DFT results

Calculations on MnTiHfBa$_{3}$O$_{9}$ (#156) with r²SCAN (remark: doubtful: it includes the strain energy of another functional's geometry) yield an enthalpy of mixing ΔH$_{mix}$ from the P-3m1 end members Ba$_{3}$Hf$_{2}$MnO$_{9}$ and Ba$_{3}$Ti$_{2}$MnO$_{9}$ of -0.324 meV/atom.